We ran rev-vdW-DF2 on r2SCAN+rVV10 geometries on one Al atom on defect-free freestanding single-layer 1H-MoSe$_{2}$ (remark: not checked against measurements) and found that its energy barrier for passing through the monolayer from the landing site is 2.23 eV. When one Mo atom on defect-free freestanding single-layer 1H-WS$_{2}$ is calculated with RPBE on r2SCAN+rVV10 geometries (remark: not checked against measurements; assumes that the spin changes freely), the energy barrier for passing through the monolayer from the landing site is 3.23 eV. We ran r2SCAN+rVV10 on single Ta atom on free-standing monolayer 1H-MoTe$_{2}$ with a single Mo vacancy (remark: not checked against measurements; a trap on the path costs more to leave; leaving the opening costs more) and found that its energy barrier for passing through the monolayer from the landing site is 0.11 eV. When Cr single atom + V_Se(top) + V_Se(bottom), nearest pair, in free-standing 1T-PtSe$_{2}$ monolayer is calculated with RPBE on r2SCAN+rVV10 geometries (remark: not checked against measurements; may not be converged; a trap on the path costs more to leave; leaving the opening costs more), the energy barrier for passing through the monolayer from the landing site is 0.32 eV. When one Ti atom on substrate-free monolayer 1H-MoS$_{2}$ with a Mo-centred vacancy complex that includes all six S neighbours, three from each face is calculated with HSE06+rVV10 on r2SCAN+rVV10 geometries (remark: not checked against measurements; the top is a crossing of two electronic states; the empty opening is metastable; assumes that the spin changes freely; leaving the opening costs more; this method shows no barrier at that structure), the energy barrier for passing through the monolayer from the landing site is -0.23 eV. When one Sb atom on a substrate-free GaSe single layer with an isolated Se vacancy in the uppermost Se plane is calculated with rev-vdW-DF2 on r2SCAN+rVV10 geometries (remark: not checked against measurements; may not be converged), the penetration barrier from above, relative to the landing site is 3.25 eV and the E$_{a}$ for penetration of the sheet from below, from the landing site is 0.51 eV. We ran rev-vdW-DF2 on r2SCAN+rVV10 geometries on single Zn atom on freestanding 1H-WSe$_{2}$ monolayer with an Se divacancy formed by removing the top and bottom Se atoms of one column (remark: not checked against measurements; assumes that the spin changes freely) and found that its energy barrier for passing through the monolayer from the landing site is 1.90 eV. We ran r2SCAN+rVV10 on one zirconium atom on an unsupported, defect-free hexagonal bilayer of SiO$_{2}$ (remark: not checked against measurements; a trap on the path costs more to leave; assumes that the spin changes freely) and found that its energy barrier for passing through the monolayer from the landing site is 0.98 eV.